Task: estimate the r²SCAN result for SrBiO3 (R-3).
Answer: DOS(E_F) (with SOC) 0.07 per eV per atom

Q: What does r²SCAN give for BaIr5Si3 (Cmcm)?
A: The DOS(E_F) (with SOC) is 0.61 per eV per atom.

Q: What does r²SCAN+rVV10 give for La6P2NTe3 (C2/m)?
A: The DOS(E_F) (with SOC) is 0.47 per eV per atom.

Task: estimate the r²SCAN result for Hf2SeS2 (Immm).
Answer: DOS(E_F) (with SOC) 0.39 per eV per atom

Q: What does r²SCAN give for HfNbPt4 (C2/m)?
A: The DOS(E_F) (with SOC) is 0.31 per eV per atom and the cohesive energy with SOC is 6.41 eV atom⁻¹.

Q: What does r²SCAN+U give for Ba3Fe2PtO9 (P-3m1)?
A: The DOS(E_F) (with SOC) is 0.23 per eV per atom.

Task: estimate the r²SCAN result for La6Sn2CN (Fm-3m).
Answer: DOS(E_F) (with SOC) 0.56 per eV per atom

Task: estimate the r²SCAN result for Hf2Ru5B2Sb (P4/mbm).
Answer: DOS(E_F) (with SOC) 0.29 per eV per atom

Q: What does r²SCAN give for ZrNiPt (Cmcm)?
A: The DOS(E_F) (with SOC) is 0.67 per eV per atom and the cohesive energy with SOC is 5.91 eV atom⁻¹.

Task: estimate the r²SCAN result for YMg2Pt4Al (R-3m).
Answer: DOS(E_F) (with SOC) 0.37 per eV per atom and cohesive energy with SOC 4.94 eV atom⁻¹

Task: estimate the r²SCAN result for La4Ag2AuGa (R-3m).
Answer: DOS(E_F) (with SOC) 0.77 per eV per atom

Q: What does r²SCAN+rVV10 give for FrAg4Cl7 (Immm)?
A: The DOS(E_F) (with SOC) is 0.56 per eV per atom.

Q: What does r²SCAN+rVV10 give for CuGa2Te4 (I-42m)?
A: The DOS(E_F) (with SOC) is 0.45 per eV per atom.

Task: estimate the r²SCAN result for Fe2Te3S (Pm).
Answer: DOS(E_F) (with SOC) 0.61 per eV per atom

Task: estimate the r²SCAN+rVV10 result for Ba5SbP2 (I4/mcm).
Answer: DOS(E_F) (with SOC) 0.09 per eV per atom

Task: estimate the r²SCAN result for SrMgPt2Si2 (P-3m1).
Answer: DOS(E_F) (with SOC) 0.37 per eV per atom

Q: What does r²SCAN give for HfZrIr2 (Cmcm)?
A: The DOS(E_F) (with SOC) is 0.33 per eV per atom and the cohesive energy with SOC is 7.07 eV atom⁻¹.

Q: What does r²SCAN give for HfZn5 (P-62m)?
A: The DOS(E_F) (with SOC) is 0.33 per eV per atom and the cohesive energy with SOC is 2.33 eV atom⁻¹.

Q: What does r²SCAN give for Sc3TaN4 (Cmmm)?
A: The DOS(E_F) (with SOC) is 0.21 per eV per atom and the cohesive energy with SOC is 6.83 eV atom⁻¹.

Q: What does r²SCAN give for NiCu4Sn (Pmmn)?
A: The DOS(E_F) (with SOC) is 0.43 per eV per atom.

Q: What does r²SCAN give for Ba8Au5Ge (I-4)?
A: The DOS(E_F) (with SOC) is 0.75 per eV per atom.

Q: What does r²SCAN give for PuAl3 (R-3m)?
A: The DOS(E_F) (with SOC) is 0.89 per eV per atom.

Q: What does r²SCAN+rVV10 give for Tl4Br3F2 (C2/m)?
A: The DOS(E_F) (with SOC) is 0.43 per eV per atom.

Q: What does r²SCAN give for WCoRh2 (Amm2)?
A: The DOS(E_F) (with SOC) is 0.49 per eV per atom and the cohesive energy with SOC is 5.83 eV atom⁻¹.